Computed values

Task: estimate the r2SCAN+rVV10 result for a Cl atom (bonded to Si; one of 2 alike) of intact adsorbed SiCl4 on clean C54-TiSi2(001) slab (coverage 0.64 per nm²) (remark: the thin slab distorts; the surface is metastable, as it has a lower form; at best metastable, as a reacted form is lower).
Answer: bond length Cl-Si 2.02 Å and height above the adsorbate-free surface's top heavy atom 5.5 Å

Q: What does ωB97M-V//r2SCAN+rVV10 give for the reaction O-H* + Hf(NMe2)4 → O-Hf(NMe2)3* + HNMe2 (Hf(NMe2)4 = tetrakis(dimethylamido)hafnium) at a full inhibitor layer of 1,3-dimethylimidazol-2-ylidene (bound by IMe + H* → C5H9N2*; 0.8 per nm²) on a-HfO2 slab with 6.7 surface OH per nm² (1.19 nm² cell) (remark: not checked against measurements; one patch of a glass that a learned potential made)?
A: The transition-state energy (relative to the separated reactants) is -2.14 eV, the shift of the transition-state energy by the inhibitor (inhibited less uninhibited surface, each at its best site) is -0.01 eV, the reaction energy (from the separated reactants to the adsorbed products) is -3.63 eV and the reaction energy (from the separated reactants to the separated products) is -2.42 eV.

Q: What does harmonic transition-state theory on rev-vdW-DF2 give for the reaction CHNH2* → NH2* + CH* on Rh(111) (remark: this method missed its lab check on barriers)?
A: The log10 of the forward rate constant in s⁻¹ (200 °C) is 3.4, the log10 of the forward rate constant in s⁻¹ (300 °C) is 5.3, the log10 of the forward rate constant in s⁻¹ (400 °C) is 6.6 and the log10 of the backward rate constant in s⁻¹ (300 °C, per site at unit coverages) is 0.8.

Task: estimate the optB88-vdW//rev-vdW-DF2 result for the reaction AlH2(N(CH3)2)* → AlH2* + N(CH3)2* on Al-terminated Al3Ti(110) (remark: the same calculation in rev-vdW-DF2 missed its lab check).
Answer: activation barrier from the adsorbed reactant 0.89 eV and energy of the transition state relative to the gas-phase reactant -1.34 eV